- PtRh$_2$Nb [P4/mmm]: r2SCAN meta-GGA mean imaginary dielectric constant ε₂ due to interband transitions at wavelengths of 800 to 2500 nm 35
- ScGeTe$_3$ [P2$_1$/m]: r²SCAN+rVV10 mean imaginary dielectric constant ε₂ due to interband transitions at wavelengths of 800 to 2500 nm 8.5
- AlCuCaGe$_2$ [I$\bar{4}$m2]: r2SCAN meta-GGA mean imaginary dielectric constant ε₂ due to interband transitions at wavelengths of 800 to 2500 nm 15
- Sn$_2$Pd$_2$Mg$_2$La [R$\bar{3}$m]: r2SCAN meta-GGA mean imaginary dielectric constant ε₂ due to interband transitions at wavelengths of 800 to 2500 nm 26